Calculated properties

Q: What does r2SCAN molecular dynamics give for one impact of a neutral 25 eV Xe atom on Br-terminated Si(100)-(2×1) (one Br per dimer atom) (along the normal, straight-in line passing 0.93 Å from Br (z = +2.1 Å) and 0.70 Å from Si (z = 0), z from the top, slab at 0 K, depth convention positive below the host's highest atom) (remark: one trajectory, not a mean)?
A: The kinetic energy of the projectile (at 1.3 fs) is 25.02 eV, the kinetic energy of the projectile (at 11.6 fs) is 24.99 eV, the kinetic energy of the projectile (at 22.3 fs) is 24.54 eV, the kinetic energy of the projectile (at 33.3 fs) is 21.87 eV, the kinetic energy of the projectile (at 45.7 fs) is 12.97 eV and the kinetic energy of the projectile (at 48.7 fs) is 10.79 eV.

Q: What does r2SCAN molecular dynamics give for one impact of a neutral 25 eV Ar atom on bare monoclinic HfO2(-111) (incident at 30° from the normal, on a line that passes 0.55 Å from Hf 1.2 Å below the top and 1.68 Å from O 0.6 Å below the top, slab at 0 K, depths below the host's highest atom, negative above it) (remark: one trajectory, not a mean)?
A: The kinetic energy of the projectile (at 37 fs) is 8.34 eV, the kinetic energy of the projectile (at 45.6 fs) is 11.70 eV, the kinetic energy of the projectile (at 54.2 fs) is 12.02 eV, the kinetic energy of the projectile (at 62.7 fs) is 12.15 eV, the kinetic energy of the projectile (at 71.1 fs) is 12.19 eV and the kinetic energy of the projectile (at 79.6 fs) is 12.20 eV.